First-principles data

Fe12Ga2SiGe (I4/mmm) was studied in MACE-MPA-0 (machine-learned potential), where its volume equals 11.9 Å³ per atom.

Within SCAN+rVV10, intermetallic Cr₃MoFe₂ (Amm2) (remark: doubtful) is found to have a net magnetic moment of 0.71 μB per atom.